First-principles data

With transition-state theory on RPBE with r2SCAN+rVV10's prefactor, we obtain for a single Mo adatom on Cu(100) with Zn in a quarter of its top layer (remark: not checked against measurements; the added element's arrangement is assumed) a jump rate per path along the easiest diffusion direction at 25 °C of 11000 s⁻¹, a jump rate per path along the easiest diffusion direction at 100 °C of 540000 s⁻¹, a jump rate per path along the easiest diffusion direction at 250 °C of 4.5e+07 s⁻¹ and a jump rate per path along the easiest diffusion direction at 400 °C of 5.2e+08 s⁻¹.

Calculations on an O atom (bonded to 3 Al at 1.78 to 1.79 Å; 2.5 Å from the defect's centre; 5.7 Å into the amorphous Al2O3 from the interface) at an O vacancy (charge +2; 4.5 Å into the amorphous Al2O3 from the interface) in a stack of Al2O3/cation-terminated In0.5Ga0.5As(001) with r2SCAN ΔSCF on HSE06 geometries (remark: atoms' shifts narrowly missed their lab check; one small model of the interface; the alloy is an ordered stand-in) yield an O 1s CLS vs. the same atom with the defect absent of 1.72 eV.

With transition-state theory on rev-vdW-DF2//r2SCAN+rVV10, we obtain for the reaction Si2H6(g) → Si2H5* + H* (dissociative adsorption; Si2H5 goes to the Ge atom and H to the Si atom) at the two atoms of one dimer (bare Si and bare Ge) on otherwise hydrogen-covered silicon (001)-(2×1) surface (surface cell area 2.36 nm²) (remark: r2SCAN+rVV10 missed its lab check on barriers) a log10 of the number of barrier crossings per second per free site from the gas at 1 Torr, 400 °C of 2.3, a log10 of the number of barrier crossings per second per free site from the gas at 1 Torr, 600 °C of 2.2, a log10 of the number of barrier crossings per second per free site from the gas at 1 Torr, 800 °C of 2.2, a log10 of the number of barrier crossings per second per free site from the gas at 1 Torr, 1000 °C of 2.2, a log10(k/s⁻¹) from the adsorbed state at 400 °C of 10.2 and a log10(k/s⁻¹) from the adsorbed state at 600 °C of 10.7.

Calculations on Al replacing In in wurtzite indium nitride (electrically neutral) with HSE06 yield a d(Al–N) to the closest N atom of 1.94 Å, a radial force constant of the shortest Al–N pair of 6.2 eV/Å², an interatomic distance r between Al and its 2nd–4th closest N atoms of 1.95 Å and a radial force constant kr between Al and each of the 2nd to 4th closest neighbouring N atoms of 5.6 eV/Å².

With HSE06, we obtain for Mn replacing Hf in baddeleyite-type hafnium oxide (most stable configuration of each charge state) (remark: the supercell may bias an open shell's anisotropy; not checked against measurements) a lowest principal elastic dipole moment at charge -1 and EF = Ev (positive sign: defect expands the lattice) of -6.3 eV, an intermediate principal value of the force dipole tensor (elastic dipole, positive for dilation of the crystal) in the -1 charge state, EF at the valence band top of 0.6 eV and a most positive principal value of the elastic dipole tensor for charge state -1, Fermi level pinned at the VBM (positive for an expansive defect) of 1.7 eV.

Calculations on In replacing Mo in 3R-molybdenum disulfide in R3m with r2SCAN+rVV10 yield a Bader charge on In for defect charge state q = -2 of 1.38 e and a Bader charge on In for defect charge state q = -3 of 1.38 e.

Calculations on N(CH3)2 on Al-terminated θ-CuAl2(001) with 13.7 preadsorbed O atoms per nm² (1.46 nm² surface supercell) with optB88-vdW//rev-vdW-DF2 (remark: the same calculation in rev-vdW-DF2 missed its lab check on clean surfaces; the surface itself rearranges; the layer rearranges into a lower form than its reference; the layer has a lower arrangement that the search missed; may include a further rebuilding of the surface) yield a formation energy taking CH4(g), NH3(g) and H2(g) as reference states of -0.50 eV and a change in adsorption energy relative to the clean surface (positive = weaker binding) of -1.26 eV.

Calculations on the band of the Ge-H stretch of GeH bonded to three Ge (2 modes per cell) at the reacting site after the step SiH4(g) → SiH3* + H* (at two bonded surface atoms (bare Ge and bare Ge)) on Ge(110) surface with all other sites capped by H (1.4 nm² supercell) with rev-vdW-DF2 (remark: not checked against measurements; the product may have lower forms) yield an absolute IR intensity A per cell (E-field perpendicular to the surface) of 24 km/mol.

With r2SCAN, we obtain for H at an interstitial site in amorphous In-Ga-Zn oxide (In:Ga:Zn = 2:1:1 at. ratio) (defect charge +1, OH group bound through O to Zn, Ga and In at 2.06, 2.08 and 2.12 Å, respectively, next-nearest O at 1.73 Å from H) (remark: a learned potential made the glass; this method's wavenumbers just missed their lab check) an O-H stretching mode frequency (harmonic) of 3089 cm^-1, a length of the O–H bond of 0.997 Å and a net Bader charge of H of 0.62 e.

Calculations on WO2Br* → WOBr* + O* on W(110) with rev-vdW-DF2 (remark: this method puts whole depositions too far uphill) yield a surface reaction energy ΔE, each adsorbate in its own cell of -0.95 eV.

With HSE06, we obtain for a Si atom (bonded to 2 O at 1.61 to 1.82 Å and 2 N at 1.71 to 1.73 Å; 2.4 Å from the defect's centre; 1.6 Å into the amorphous SiO2 from the interface at the Si face (0001) of 4H-SiC) at an O vacancy (charge +2; 3.0 Å into the amorphous SiO2 from the interface at the Si face (0001) of 4H-SiC) in a stack of nitrided SiO2 film on the polar 4H-SiC surfaces (remark: one small model of the interface) a ground-state intrinsic atomic orbital charge q_IAO of Si of 1.65 e.

Calculations on Ca_Al at the (111) intrinsic stacking fault in cubic AlSb (aluminum antimonide) in F-43m (charge state -1) with PBEsol on rescaled r2SCAN geometries (VASP) (remark: not checked against measurements; uncertain by about 0.005 eV from the potential step across the fault) yield a dopant segregation energy at the site closest to the fault plane, taken from the side of the polar fault with the lower dopant energy, negative values meaning segregation is favored of -0.112 eV.

With LDA, we obtain for La- and Ta-codoped o-ZrO2 (Pca2₁), La at 12.5% and Ta at 12.5% of the cation sublattice (fully relaxed, one Zr24La4Ta4O64 special quasirandom structure (SQS), single-domain, x_1 along the long axis and x_3 along P, with P referenced to fluorite) (remark: not checked against measurements; functionals disagree widely) a thin-film piezoelectric coefficient d33,f along c, substrate-clamped of -4.49 pm/V.

Calculations on the reaction of adsorbed NH3 with adsorbed F to give adsorbed NH2 and HF on silicon-terminated IrSi(011) (lattice constants b < a < c) with RPBE//rev-vdW-DF2 (remark: not checked against measurements) yield a surface reaction energy ΔE, each adsorbate in its own cell of 1.53 eV.

With transition-state theory on ωB97M(2)//PBE0-D3(BJ), we obtain for the gas-phase reaction PCl3 + NH3 → PCl2(NH2) + HCl (remark: not checked against measurements; the barrier from the reactants' complex may be much higher) a log10 of the reaction frequency per molecule (s⁻¹) in 100 Pa of co-reactant at 200 °C of -1.9, a log10 of the reaction frequency per molecule (s⁻¹) in 100 Pa of co-reactant at 300 °C of -1.1 and a log10 of the reaction frequency per molecule (s⁻¹) in 100 Pa of co-reactant at 400 °C of -0.5.

Calculations on an O atom (bonded to 2 In and 1 Zn; 3.77 Å from the defect) at interstitial H (charge -1; as H on metal; nearest metals Ga at 1.5 Å, Ga at 2.8 Å, Zn at 3.0 Å, Ga at 3.1 Å and Zn at 3.7 Å) in reduced-density amorphous InGaZnO4 (ρ = 5.24 g cm⁻³) with LAK on r2SCAN geometries (remark: such values missed their lab check; a learned potential made the glass; usually not the lowest form at this charge) yield a ¹⁷O quadrupole coupling constant (C_Q) of 2.89 MHz.

With PBEsol ΔSCF on r2SCAN+rVV10 geometries, we obtain for a C atom (bonded to H, 2 C and Ru; one of 3 alike) of intact adsorbed (2,4-dimethylpentadienyl)(ethylcyclopentadienyl)ruthenium on pristine Ru(0001) (adsorbed at an areal density of 0.99/nm²) (remark: its lab check passed, but had no case like this; partly dissociated, with a bond stretched by over 18%) a C 1s binding energy (referenced to the Fermi level, calibrated to one measured line) of 284.68 eV.

With PBE0-D3(BJ) on r2SCAN+rVV10 geometries, we obtain for one Ar atom in SiO2 with an amorphous structure (remark: not checked against measurements; a learned potential made the glass) an overall permeation barrier along the optimal minimum-energy path (MEP) through the glass, referenced to the isolated gas species (5-cell median) of 1.20 eV and an activation energy for diffusion, from the most stable site to the top of the easiest path through the glass (median of 5 cells) of 1.39 eV.

With r2SCAN on HSE06 geometries, we obtain for Al replacing Si paired with interstitial O in beta-silicon nitride (charge +1, spin 1, about C1 symmetry, nucleus: Si with 4 N at 1.72 to 1.74 Å, 3.49 Å from the atom with the most spin) (remark: the isotropic part lacks core polarization) a ²⁹Si isotropic hf coupling (Axx + Ayy + Azz)/3 of 10.7 MHz and an anisotropic part b of the silicon-29 hyperfine interaction (where A∥ = a + 2b) of 0.19 MHz.

With scalar-relativistic r2SCAN, we obtain for a two-atom system of uncharged Si and Cr in free space (screened-to-unscreened ratio of the internuclear potential, for the lowest state found) (remark: not checked against measurements) a Coulomb screening factor for atoms 0.45 Å apart of 0.0891, a Coulomb screening factor for atoms 0.5 Å apart of 0.0734, a Coulomb screening factor for atoms 0.6 Å apart of 0.0521, a Coulomb screening factor for atoms 0.7 Å apart of 0.0386, a Coulomb screening factor for atoms 0.8 Å apart of 0.0281 and a Coulomb screening factor for atoms 0.9 Å apart of 0.0193.

With ωB97M-V/C-PCM//B3LYP-D4, we obtain for the Si–O bond-breaking reaction with two HF in aqueous etching of SiO2, modeled by the SiF3-OSiH3 cluster (1 M pre-complexed etchant, +3 explicit H2O, associative route) (remark: this method missed its lab check) a ΔG‡ at 25 °C (maximum rise in G from the reactants or any prior minimum) of 51.3 kJ mol⁻¹ and a log10 of the per-bond transition state theory rate in s⁻¹ at 25 °C with 1 M preformed etchant complex of 3.8.

With scalar-relativistic CCSD(T), we obtain for an isolated pair of neutral Al and P atoms (lowest electronic state found, relative to the separate atoms) (remark: not checked against measurements) an E_int at R = 0.125 Å of 9982.5 eV, an E_int at R = 0.15 Å of 7345.2 eV, an E_int at R = 0.2 Å of 4302.2 eV, an E_int at R = 0.25 Å of 2703.3 eV, an E_int at R = 0.3 Å of 1806.4 eV and an E_int at R = 0.35 Å of 1278.0 eV.

With PBEsol on HSE06 geometries, we obtain for a Si dangling bond (backed by three Si, a centre of the Pb family) (charge -1; 0.3 Å into the Si from the interface; nearest its centre are Si at 0.0 Å, Si at 2.4 Å and Si at 2.4 Å) in a stack of SiO2/Si(111) stack (remark: atoms' shifts narrowly missed their lab check; one small model of the interface) an O 1s ΔBE due to the defect (initial state, single atom, r = 3.9 Å from the defect centre) of -0.36 eV, a mean defect-induced chemical shift of the oxygen 1s binding energy (initial state, 2 atoms at 4.0 Å from the defect centre) of -0.36 eV and a mean defect-induced chemical shift of the silicon 2p binding energy (initial state, 3 atoms at 4.1 Å from the defect centre) of -0.40 eV.

With harmonic transition-state theory on r2SCAN+rVV10//rev-vdW-DF2, we obtain for the reaction SiOH* → OH* + Si* on Mo/Si-terminated tetragonal MoSi2(110) (remark: the same calculation in rev-vdW-DF2 missed its lab check on barriers; the barrier may be too low, as DFT didn't follow the whole path) a log10 of the forward rate constant in s⁻¹ at 200 °C of 2.9, a log10 of the forward rate constant in s⁻¹ at 300 °C of 4.6, a log10 of the forward rate constant in s⁻¹ at 400 °C of 5.8 and a log10(k_rev/s⁻¹) at 300 °C, per site at unit coverages of 5.7.

With r2SCAN, we obtain for B impurity at the bcc-Mo Σ11(332)[1-10] STGB (solute coverage of one atom per 0.93 nm²) (remark: only its sign was checked against measurements) a Rice-Wang ΔW_sep per solute, no solute migration to a better surface site after cleavage (< 0 embrittling) of 0.36 eV and a change in work of separation per unit area (solute left in its as-cleaved position) of 0.06 J m⁻².

With optB86b-vdW, we obtain for a bilayer of α-In2Se3-type In2S3 (fourfold side down) in AbBcA CbBaC stacking (site letters run upward through the stack, cations lowercase and anions uppercase) (remark: not checked against measurements; rough, as the gap is nearly or fully closed; a layer's own planes slip at some shifts, so it may keep its form only by symmetry) an electrostatic potential offset between vacuum plateaus (top minus bottom) of -2604.1 mV, a rigid-layer shear mode frequency of 15.5 cm^-1 and an out-of-plane rigid-layer mode frequency of 26.2 cm^-1.

Calculations on the aqueous cleavage of the Si-O bond of Si(OH)3-OAs(OH)2 (a cluster model of arsenic-doped oxide) by water (helped by H3PO4) (plus 3 explicit H2O, etchant conc. 1 M, proceeding associatively) with LC-ωPBE-D3(BJ)/SMD//B3LYP-D4 (remark: this method missed its lab check; the change with temperature is unreliable) yield a log10 of the Eyring rate constant per bond (s⁻¹) at 80 °C and 1 M etchant of 0.4 and a log10 of the Eyring rate constant per bond (s⁻¹) at 160 °C and 1 M etchant of 0.6.

Calculations on gaseous RuF2Cl2 (name: dichlorodifluororuthenium) with ωB97M-V//ωB97X-D3(BJ) (remark: not checked against measurements; a ground state's spin is unsure) yield a first vertical ionization energy of 10.63 eV, an IP_ad of 10.32 eV, a vertical electron affinity of 3.31 eV and an adiabatic electron affinity (EA_a) of 4.65 eV.

Calculations on In in place of one Ni atom 4.0 Å below the Ni/Si-terminated NiSi(111) surface (axes b < a < c) with BEEF-vdW on rescaled rev-vdW-DF2 geometries (remark: the same calculation in rev-vdW-DF2 missed its lab check on pure metals; metastable, as a structure with a displaced host atom lies over 1 eV lower) yield an E_sub (In from InH3(g) − 3/2 H2(g), Ni to FM bulk Ni) of 1.55 eV.

With rev-vdW-DF2, we obtain for CH3CH(CH3)O on Ti5Si3(0001) with mixed Si/Ti termination (1.44 nm² surface supercell) (remark: not checked against measurements; the program warned about an electronic state) a coverage-dependent average formation energy per adsorbate, θ = 5.6 nm⁻², relative to CH4, H2O and H2 in the gas phase of 0.51 eV.

With r2SCAN, we obtain for F replacing O paired with interstitial H in zircon-type hafnium silicate (charge 0, C1 symmetry, local vibrational mode: the 2nd highest of 4, a bend or wag of H across its bond to Si) a harm. freq. of 1391 cm^-1 and a vibrational wavenumber in the harmonic approximation using a cell with 96 sites and a single k point of 1391 cm^-1.

With r2SCAN+rVV10, we obtain for wurtzite GaN with 8.33% Lu on the cation sublattice ((0001) film, +2% epitaxial strain, one Ga44Lu4N48 SQS supercell) a mean Bader charge on Ga atoms of 1.65 e, a mean Bader charge on Lu atoms of 1.97 e and a mean Bader charge on N atoms of -1.68 e.